DFT results

(100)-oriented B1 Ca1 Ir1 surface (space group C2/m), 3.5-Å-thick slab
functional: TASK
work function: 3.46 eV

Ca2Pd3, (110) film, about 9 Å thick
functional: hybrid DFT (HSE06)
remark: doubtful: this k-mesh is coarse for a metal
work function: 3.52 eV

In1 Pt1 Y2, (110)-oriented slab, thickness ≈ 10 Å, indices referred to the ordered cell
functional: optB86b-vdW
work function: 3.55 eV

NbV2C2 (space group R-3m), (11-20) surface, 9.0 Å film
functional: DFT-LDA
work function: 3.61 eV

(100)-oriented Ag3 Ba1 Sn1 surface (space group I4mm), 7.4-Å-thick slab
functional: DFT (PBEsol)
work function: 3.65 eV

(110)-oriented Au2 Sn1 surface (space group I4/mmm), 13.1-Å-thick slab
functional: DFT (r2SCAN)
work function: 4.55 eV

(0001)-oriented Au3 Bi1 Sn3 surface (space group R-3), 12.1-Å-thick slab
functional: HISS
work function: 4.69 eV

(001)-oriented Pt1 Ru1 Ta2 surface (space group C2/m), 14.5-Å-thick slab
functional: BEEF-vdW
work function: 4.48 eV